Computed values

compound & symmetry & system & method & specific surface energy [J/m2] \\
\hline
chalcopyrite SnBeAs₂(101) slab & - & - & r2SCAN+rVV10 & 0.98 \\
MgZrO₃ (magnesium zirconium trioxide) & R3̄ & (0001)-oriented surface & r²SCAN & 1.06 \\
TiMo7 & P4/mmm & (201) surface & r²SCAN & 3.21 \\
CoMn(110) slab & Pm3̄m & - & r²SCAN & 2.44 \\
Mg₅SrSi₂(130) slab & Immm & - & r²SCAN & 0.79 \\
Al₂Au₂Nd(103) slab & P4/nmm & - & r²SCAN & 1.27 \\
Be₂MgTe₃(100) slab & Cmc2₁ & - & r²SCAN & 0.31 \\
Bi₂GaLa(303̄1) slab & P6/mmm & - & r2SCAN+rVV10 & 0.82 \\